Computed values

DFT-r2SCAN gives trigonal Na6Ba3Zr26N39 (#143) a formation energy ΔE_cp relative to the most competing phases of 31 meV/atom and an atomization energy per atom of 6.32 eV/atom.

G0W0 from r²SCAN (with r²SCAN's spin-orbit coupling added) predicts that orthorhombic MgIn2S4 (#62) has a theoretical minimum direct band gap (G0W0+SOC) of 3.09 eV and a theoretical difference between the direct and fundamental band gaps (G0W0+SOC) of 0.00 eV.